Simulation summary

We ran r²SCAN on the ZrRh(100) surface (No. 63) (slab: large) and found that its S adsorption energy (r2SCAN) is -3.96 eV. We ran r²SCAN on ScPtCu2 (No. 139) and found that its net magnetic moment μ is 0.00 μB per atom.